monoclinic Ti8Si2C3N (No. 8) was studied in DFT-PBEsol, where its formation energy from the elements equals -1.02 eV atom⁻¹.